Calculated properties

Crystal & System & Theory & Remark & log₁₀(k_TST/s⁻¹) per bond (80 °C, [etchant] = 1 M) \\
\hline
the aqueous cleavage of the Si-O bond of Si(OH)2F-OSiH3 (a cluster model of SiO2) by HF2⁻ & 1 further explicit water, etchant at 1 mol/L, associative path & LC-ωPBE-D3(BJ)/SMD//B3LYP-D4 & this method missed its lab check; the change with temperature is unreliable; with so few waters the barrier may be far off & 5.5 \\
Si-Br scission by HF2⁻ (aq., Si(SiH3)3-Br cluster for post-halogen-etch Si) & extra explicit waters: 3, etchant: 1 M, mechanism: associative & r2SCAN-D4/SMD//B3LYP-D4 & this method missed its lab check; the change with temperature is unreliable; rough, as its top isn't a saddle & 8.3 \\
Ge-Si bond oxidation in an aqueous medium with H2O2 as the oxidizing agent (SiGe represented by a Ge(SiH3)(OH)2-SiH3 cluster) & no additional explicit water molecules, 1 M etchant, stepwise oxidation & r2SCAN-D4/SMD//B3LYP-D4 & this method missed its lab check; the change with temperature is unreliable; ωB97M-V's barriers for Ge and SiGe are far above those from measured etch rates & -3.6 \\
Si–C bond breaking by HF molecules in aqueous solution for SiF3–CH2Cl, a cluster model of an unexposed or plasma-treated low-k dielectric film & extra explicit waters: 3, etchant: 1 M, mechanism: associative & DLPNO-CCSD(T)/CBS//B3LYP-D4 plus ωB97M-V/SMD solvation & this method missed its lab check; the change with temperature is unreliable & -9.5 \\